A neutral Zr-site vacancy (site 2 of 3) in ordered Hf0.375Zr0.625N in P-1 (32 atoms/cell) was studied in HSE06, where its electronic DOS in a window of about ±0.4 eV centered on the Fermi energy equals 0.233 states/eV per atom. Zn at the Nb position in niobium monoxide (NbO) in Pm-3m (sublattice concentration 1/12) was studied in PBEsol+DMFT, where its max. long-lived d moment (PM state) equals 0.120 μB and its largest equal-time local magnetic moment of any d shell equals 1.583 μB.